Crystal	Case	Method	Remark	Result
bare α-Al2O3(0001)	O atom (bonded to C, and to Al of the surface; O-C 1.24 Å, O-surface Al 1.95 Å) of intact adsorbed dicobalt hexacarbonyl tert-butylacetylene, coverage 0.73 per nm²	r²SCAN ΔSCF on r²SCAN+rVV10 geometries	its lab check passed, but had no case like this; a bond of the surface opens; less sure, as electrons probably drifted into a level that the hole pulls down	core-level O 1s binding energy (from the vacuum level of the adsorbate-free surface, calibrated to one measured line) 537.75 eV; core-level O 1s binding-energy shift (relative to the substrate's own line) 2.41 eV; final-state (screening) part of the O 1s shift (relative to the substrate's own line) -0.03 eV
hexagonal La2O3 with a bare (0001) surface	surface O atom (bonded to H and 3 La; 0.5 Å above the adsorbate-free surface's top heavy atom) beside reacted EtSH (split into C2H5S (on La) and H (on O)), surface coverage 0.83 nm⁻²	HSE06 ΔSCF on r²SCAN+rVV10 geometries	its lab check passed, but had no case like this; other products may be lower; a little less sure, as it converged slowly	core-level O 1s binding energy (from the vacuum level of the adsorbate-free surface, calibrated to one measured line) 536.09 eV